Simulation summary

Compound  Space group  Case  Functional  Remark  Result
Al2InAs3  Cmc21  -  r2SCAN  -  volume 25 Å3/atom
MnAuCuAl  F4̄3m, cubic  -  r2SCAN  doubtful  N(E) within ~0.4 eV of E_F 0.279 states/eV per atom; near-E_F spin polarization -19.29 %
Ca₂TiO₄  Fddd, orthorhombic  -  HSE06  -  calculated largest spacing between adjacent energy levels near the Fermi level 5.294 eV; calculated energy of the lowest unoccupied state relative to the highest occupied state 5.294 eV
Zr₂In (100) surface  C2/m, monoclinic  t_film = 11.5 Å  HSE06  -  calculated energy gap 0.0 eV
Ag₂B₂MnO₆  R3̄, rhombohedral  substitutional aluminum on the boron site (Al_{B}), site fraction 1/8  PBEsol  -  total spin magnetic moment of the cell 12 Bohr magnetons; largest single-site spin moment (m_max) 2.755 Bohr magnetons
Be₂Sn₂P₃Sb  P1, triclinic  -  r2SCAN  -  volume 22 Å3/atom
AuCu₃Sn₄ (101̄0) surface  P3̄m1, trigonal  t_film = 3.6 Å  r2SCAN  doubtful  N(E) within ~0.2 eV of E_F 0.434 states/eV per atom
Ga₆PAs₂Sb₃  P1, triclinic  substitutional tin on the antimony site (Sn_{Sb}) (site 3 of 3), site fraction 1/6  TPSS  doubtful: it includes the strain energy of another functional's geometry  substitutional energy 0.6 eV
TiCo₂Al₂  R3m, rhombohedral  substitutional gold on the cobalt site (Au_{Co}) (next to 6 Al and 6 Co), site fraction 1/14  MS0  -  N(E) within ~0.4 eV of E_F 0.637 states/eV per atom; near-E_F spin polarization -5.72 %; total spin magnetic moment of the cell 18.4 Bohr magnetons; largest single-site spin moment (m_max) 1.533 Bohr magnetons
Ti₄MoWSe₂Te₁₀  Cm, monoclinic  -  HSE06  doubtful: it includes the strain energy of another functional's geometry  energy relative to the composition-weighted average of Ti₂MoSeTe₅ and Ti₂WSeTe₅ in their Cm forms -0.475 meV atom⁻¹
Cu₅AuSn₂  Amm2, orthorhombic  -  MS2  -  N(E) within ~0.4 eV of E_F 0.269 states/eV per atom
tetragonal MoB (100) surface  -  t_film = 6.2 Å  HSE12s  -  workfunction 4.3 eV